{"formula": "Pd3AuZn4 (110) surface", "sg": "P4/mmm", "case": "film thickness 10.2 Å", "xc": "PBEsol", "remark": "doubtful", "DOS within ~0.2 eV of EF [states/eV per atom]": 0.323}
{"formula": "Al5Si (10-10) surface", "sg": "P-62m", "case": "film thickness 8.4 Å", "xc": "LDA", "DOS within ~0.2 eV of EF [states/eV per atom]": 0.431}
{"formula": "CaRhSb2", "sg": "P4/nmm", "case": "(100) surface, 8.6 Å film", "xc": "HSE06", "remark": "doubtful", "DOS within ~0.2 eV of EF [states/eV per atom]": 0.185}
{"formula": "VNi (101) surface", "sg": "P4/nmm", "case": "film thickness 10.3 Å", "xc": "WC", "DOS within ~0.2 eV of EF [states/eV per atom]": 1.165}
{"formula": "TaMo (110) surface", "sg": "P4mm", "case": "film thickness 9.0 Å", "xc": "PBEsol", "DOS within ~0.2 eV of EF [states/eV per atom]": 0.862}
{"formula": "Hf4O", "case": "(010) film, about 14 Å thick, with Zr for the outermost Hf", "xc": "PBEsol", "DOS within ~0.2 eV of EF [states/eV per atom]": 0.820}
{"formula": "HfMo2N3 (10-10) surface", "sg": "P6_322", "case": "film thickness 13.0 Å", "xc": "rMS-RPBEl", "DOS within ~0.2 eV of EF [states/eV per atom]": 0.347}
{"formula": "Mg3Sc4Ru (110) surface", "sg": "P4/mmm", "case": "film thickness 11.4 Å", "xc": "HSE06", "remark": "doubtful", "DOS within ~0.2 eV of EF [states/eV per atom]": 0.673}
{"formula": "RhPt", "case": "(10-11) surface slab, ~9 Å thick ({533} of the parent cubic lattice), outermost Pt replaced by Ni", "xc": "HSE06", "DOS within ~0.2 eV of EF [states/eV per atom]": 0.561, "spin polarization near the Fermi level [%]": -46.93, "largest single-site spin moment (m_max) [μ_B]": 1.539}
{"formula": "Mg3PdIn", "case": "(001) surface slab, thickness: approx. 9 Å, indexing: ordered cell", "xc": "r2SCAN", "remark": "doubtful", "DOS within ~0.2 eV of EF [states/eV per atom]": 0.542}
{"formula": "Nb3IrPt2", "sg": "P4/mmm", "xc": "HISS", "DOS within ~0.2 eV of EF [states/eV per atom]": 0.493}
{"formula": "Hf2CrSi2 (100) surface", "sg": "P4/mbm", "case": "film thickness 12.8 Å", "xc": "HSE06", "DOS within ~0.2 eV of EF [states/eV per atom]": 0.370, "spin polarization near the Fermi level [%]": -19.69, "largest single-site spin moment (m_max) [μ_B]": 3.403}